Calculated properties

## reaction Ru(tmm)(CO)3* + O* → Ru(CO)3* + CH2C(CH2)CH2O* on Ru(10-15), tmm: trimethylenemethane
r2SCAN+rVV10//rev-vdW-DF2 results
remark: the same calculation in rev-vdW-DF2 missed its lab check; the saddle is only one stage's, and another may be higher; a much lower path may exist; DFT didn't follow the whole path
barrier height from the separately adsorbed reactants: 3.04 eV

## conversion of C$_6$H$_6$* and O* to OH* and cyclic CCHCHCHCHCH* on molybdenum (110)
optB88-vdW//rev-vdW-DF2 results
remark: the same calculation in rev-vdW-DF2 missed its lab check
barrier height from the separately adsorbed reactants: 1.56 eV